Calculated properties

crystal; space group; system; functional; remark; result
Cu3In2AlO6; C2/m; -; PBE+U+D3(BJ); -; calculated VBM–CBM gap 0.74 eV
beta-manganese monoboride (001) surface; -; thickness t = 4.1 Å; r2SCAN meta-GGA; -; "DOS near EF (about ±0.2 eV) 0.583 states/eV per atom; spin polarization near the Fermi level -48.03 %; largest atomic spin magnetic moment 3.449 μ_B"
orthorhombic TaW2N3; Amm2, no. 38; C_N (next to 6 W), biaxial strain: -1.5%, strain plane: (100) ({0001} in the hexagonal basis), C doping level: 6.67%; GGA-PBE; -; DOS near EF (about ±0.4 eV) 0.393 states/eV per atom
rhombohedral InGaMgO4; R3m, no. 160; neutral Va_Mg, pure-element reservoirs, 28-atom supercell; SevenNet-l3i5 (machine-learned potential); -; formation enthalpy 8.41 eV
orthorhombic CsRb5O6; Imm2, no. 44; -; PBE+D3(BJ); -; K0 27 GPa
cubic Ge3N4 (germanium nitride); I-43d, no. 220; -; GGA-PBE; -; volume 11.6 Å³/atom
cubic Y4NiPt3Sb4; P-43m, no. 215; -; GGA-PBE; -; K0 96 GPa
hexagonal RuIr (11-20) surface; P-6m2, no. 187; thickness t = 6.8 Å; PET-MAD-S 1.6 (machine-learned potential); -; surface energy γ 3.31 J/m^2
rhombohedral ScTaPd2Sn2; R3m, no. 160; -; MACE-MPA-0 (machine-learned potential); -; "modulus of rigidity (Hill average) 39.37 GPa; Young's modulus (Voigt–Reuss–Hill average) 106.5 GPa; second-order elastic constant C11 179.7 GPa; second-order elastic constant C12 93.76 GPa; second-order elastic constant C13 92.42 GPa; second-order elastic constant C33 165.1 GPa"
monoclinic Sn2Ge3CSi4; Cm, no. 8; -; MACE-MPA-0 (machine-learned potential); -; K0 68 GPa
rhombohedral HfOs; R-3m, no. 166; Nb_Hf, doped at 1 in 16, biaxially strained by +2% in the (111) plane; GGA-PBE; -; DOS near EF (about ±0.4 eV) 0.227 states/eV per atom
Ru3Al; Immm; -; SevenNet-l3i5 (machine-learned potential); doubtful: it relaxed to a cell whose proportions differ from the given one's by over 8%; formation energy from the elements -0.17 eV atom⁻¹